First-principles data

Calculations on an As-on-P substitution (As_{P}) in 2-MnP₄ (site 2i at 0.3 0.65 0.42) with r²SCAN with HSE06 band edges yield a transition level above valence band (0/-1) of 1.27 eV and a transition level below conduction band (0/-1) of 0.27 eV.

Calculations on F on S's site in Cu2ZnSnS4 in Pmn21 (site 2a at 0 0.32 0.87) with HSE06 (remark: further charges may be stable) yield a transition level above valence band (+1/-1) of 0.79 eV and a transition level below conduction band (+1/-1) of 0.43 eV.

Calculations on O vacancy in Ba2CaTeO6 in Fm-3m with r²SCAN with HSE06 band edges (remark: further charges may be stable) yield a transition level above valence band (+2/+1) of 2.13 eV, a transition level below conduction band (+2/+1) of 3.09 eV, a transition level above valence band (+1/0) of 2.36 eV and a transition level below conduction band (+1/0) of 2.86 eV.

With DD-RSH-CAM, we obtain for a N-on-O substitution (N_{O}) in trigonal SnB₂O₃F₂ in P31m, trigonal a transition level above valence band (0/-1) of 2.32 eV and a transition level below conduction band (0/-1) of 4.86 eV.